First-principles data

## ZrTiCN (R3m)
LAK results
D(E) averaged from about 0.4 eV below to about 0.4 eV above EF: 0.314 states/eV per atom

## ordered InSb0.25As0.75 (P-43m)
PET-OMat-S+D3(BJ) (machine-learned potential) results
volume: 30.2 Å3/atom

## beta-NaFeO2-type ZnGeN2(100) slab, 5.4 Å film
MACE-MPA-0 (machine-learned potential) results
specific surface energy: 1.40 J/m2

## SnPb2S2Se (P3m1), neutral lead self-interstitial (Pb(i)), 24-atom cell
PBE results
max. displacement of host atoms: 1.159 angstrom

## In2SrAs2 (P63/mmc), arsenic-site lead (Pb(As)), 1 in 12
PBEsol+D3 results
remark: doubtful: it includes the strain energy of another functional's geometry
energy of substitution: 1.70 eV

## CdZn4Se5 (I-4m2), (100) surface, 8.2 Å film
PBE results
mean NN distance: 2.457 angstrom
vertical distance between the film's topmost and bottommost nuclei: 6.737 angstrom
shortest interatomic distance d_min: 2.427 angstrom

## SnHfS4 (C2/m), sheet, 2 layers
r²SCAN results
remark: doubtful: the k-points may have missed a band edge, or a crossing of bands
conduction band minimum below the vacuum level: 6.27 eV

## ordered Sn0.5Ge0.5O2 (P21/c)
PBE results
average distance from Sn to its 6 nearest neighbors: 2.120 angstrom

## α-VAg3O4
r²SCAN results
remark: doubtful: it includes the strain energy of another functional's geometry
ΔHf: -1.23 eV atom⁻¹

## Cd2MgSeTe2(010) slab (Cm), 11.2 Å film
r²SCAN results
ionization potential: 5.87 eV

## ordered Mg0.5Zn0.5O (P3m1), oxygen-site nitrogen (N(O)) (next to 1 Mg and 3 Zn), under +2.4% of biaxial strain in the (0001) plane, 5.56% N
WC results
total spin magnetic moment of the cell: 1 μB
highest spin magnetic moment among all atomic sites: 0.661 μB

## Zn2AsBr(11-20) slab (R3m), 4.0 Å film
LDA results
specific surface energy: 0.29 J/m2

## anatase-type ZrO2(110) slab, 4.2 Å film
LDA results
calculated energy band gap: 2.70 eV
lab value: bulk ZrO2 (phase not stated): band gap = 5.8 eV (indirect)

## Hf3TiN4 (Pm-3m), C substituting for N (next to 4 Hf and 2 Ti), 1 in 16
MACE-MPA-0 (machine-learned potential) results
energy of substitution: 1.28 eV

## Na3LiBrCl3 (R3m)
PBE results
bulk modulus: 18 GPa

## cubic ZrN(001) slab, 11.5 Å film
LDA results
remark: doubtful: it includes the strain energy of another functional's geometry
specific surface energy: 1.93 J/m2